Calculated properties

According to r²SCAN, Rh replacing Ta (RhTa) in tantalum diboride (TaB2) [P6/mmm, hexagonal] has a net Bader charge of rhodium of -0.15 e, a Rh magnetic moment of 0 μB, a relaxation volume of 2.4 Å3 and a shortest Rh-B interatomic distance of 2.14 Å.
At the HSE06 ΔSCF on r2SCAN geometries level, the vacancy–Mg complex (VGa–MgGa) in zinc blende gallium phosphide (charge -2, atom: Ga with 4 P at 2.35 to 2.66 Å, 3.6 Å from the defect) (remark: such values missed their lab check, which had only other elements; one k-point can split like atoms by about 0.3 eV) shows a Ga 2p binding energy shift with respect to the pristine bulk of -0.11 eV.
At the r2SCAN with a full core hole level, an O atom (neighbours Zn at 1.89 Å (which has 4 O), Zn at 1.97 Å (4 O), Zn at 2.01 Å (4 O), Zn at 2.06 Å (5 O)) in amorphous gallium zinc oxide with an atomic Ga:Zn ratio of 1:5 (pristine, quenched model 1, 1 eV broadening, energies calibrated against the measured ZnO peak) (remark: such values missed their lab check; a learned potential made the glass) shows an O K-edge XANES onset energy at σ = 0.25 Mb of 532.03 eV, an absorption-weighted mean photon energy ⟨E⟩ at the O K edge from 528 to 548 eV of 538.63 eV, a position of the 1st of 3 absorption peaks at the O K edge of 533.9 eV, an O K-edge XAS peak position (peak 2 of 3) of 535.9 eV and an oxygen K-edge NEXAFS peak position (3rd peak out of 3) of 546.3 eV.
At the HSE06 level, Se-decorated O vacancy near the interface of amorphous SiO2 on amorphous InGaZnO4 (in the amorphous InGaZnO4, 0.8 Å away from interface 1) (remark: one site in one model; shallow levels aren't counted; includes a wider rearrangement of the stack; a more oxidized form may be more stable) shows a thermodynamically stable charge state with EF at the valence band maximum of amorphous InGaZnO4 of 4 e and a stable charge state with the Fermi level at the conduction band minimum of a-InGaZnO4 of 0.00 e.
According to RPBE//rev-vdW-DF2, the reaction 2 [Al(CH3)2Cl]2(g) + NiCl2(g) → NiAl(s) + 3 Al(CH3)Cl2(g) + 5 CH3(g) (remark: this method missed its lab check, putting depositions too far uphill) has a free energy of reaction, ΔGr, at 400 °C and a partial pressure of 1 bar for each gas of 0.71 eV.
According to rev-vdW-DF2, N(CH3)2-precovered (3.3 nm⁻²), Si-terminated NbSi2(10-12) with adsorbed Nb(CH3)3Cl2 (cell cross-section 1.53 nm^2) (remark: this method missed its lab check on clean surfaces; the layer rearranges into a higher form than its reference, and a lower one may exist; the search may have missed a lower arrangement of the layer) has an adsorption energy, with more negative values meaning stronger binding of -0.86 eV and an adsorption energy relative to that on the clean surface (positive = destabilized) of 0.85 eV.
According to PBEsol ΔSCF on r2SCAN+rVV10 geometries, a C atom (in C12H10Co2O6; bonded to O and Co, and to N of the surface; one of 2 alike) of reacted dicobalt hexacarbonyl tert-butylacetylene (rearranged) on bare AlN(10-10) (coverage 0.59 per nm²) (remark: not checked against measurements; other products may be lower; less sure, as electrons probably drifted into a level that the hole pulls down) has a core-level C 1s binding-energy shift (relative to C bonded to O and Co in gaseous CCTBA, a mean over 6 such atoms) of -1.20 eV.
According to HSE06, the Fe–B complex (FeGa–BGa) in wurtzite gallium nitride [P6_3mc, hexagonal] (charge -1, spin 2, about C1 symmetry, nucleus: Fe with 4 N at 2.04 to 2.08 Å, part of the defect and with the most spin) (remark: transition-metal guests' couplings missed their lab check; the orbital term is left out, and may be large) has a ⁵⁷Fe Fermi contact coupling of -14.5 MHz and a ⁵⁷Fe dipolar hyperfine parameter A_dip (A∥ = A_iso + 2A_dip) of -5.43 MHz.
At the r²SCAN level, substitutional Co on the Si site at the coherent C54 TiSi2(001)/O-terminated α-quartz SiO2(0001) interface (one solute atom per 0.59 nm², matched at 1:1 surface cells, rotated by 0.1°, SiO2 strained by -2.9% and -3.4%, with a the shortest axis and c the longest) (remark: not checked against measurements; an idealized interface, with no sites tried inside the SiO2; may depend strongly on the coverage; the host has moments that may be an artifact; the conductor would break within itself first; the fracture surfaces are metastable; the bare oxygen-rich face may have a lower form) shows a free-surface segregation energy from a substitutional site in bulk TiSi2 (negative if bound), solute on the TiSi2 fracture surface of -2.31 eV.
At the r2SCAN with half a core hole level, an O atom (neighbours Ga at 1.84 Å (which has 4 O), Ga at 1.87 Å (4 O), Zn at 2.06 Å (2 O); 3.32 Å from the defect) at an O vacancy (charge 0; the missing O was bonded to 2 Ga and 2 Zn; nearest metals Zn at 1.6 Å, Zn at 1.6 Å, Ga at 1.9 Å, Ga at 2.5 Å and Ga at 3.5 Å) in amorphous gallium zinc oxide with an atomic Ga:Zn ratio of 2:1 (1 eV smearing, energy calibration from the experimental ZnO peak position) (remark: not checked against measurements; a learned potential made the glass) shows an O K-edge XAS peak cross-section (1st of 3 peaks) of 1.10 Mb, an O K-edge absorption cross section at the 2nd of 3 peaks of 1.15 Mb and an O K-edge XAS peak height (absolute cross section, 3rd of 3 peaks) of 0.45 Mb.
According to r2SCAN-D4//ωB97X-D3(BJ), the vapor-phase conversion of RhCl3 to Rh(CH3N(CH3)NH)Cl2 by protonolysis with (CH3)2NNH2 (byproduct HCl) (remark: the same calculation in ωB97M-V missed its lab check on activation energies; the saddle lies below the separated products; a ground state's spin is unsure) has a ΔH‡ (298 K, singlet path, vs. separated reactants) of -158.4 kJ mol⁻¹.
At the HSE06 ΔSCF on r2SCAN geometries level, a hydroxyl's O at an O vacancy holding two H (charge +2) in amorphous indium zinc oxide with an atomic In:Zn ratio of 2:1 (remark: a learned potential made the glass; some sites include a lasting rearrangement of the glass) shows a dispersion (1 s.d.) of oxygen 1s core-level shifts among 8 sites of 0.35 eV.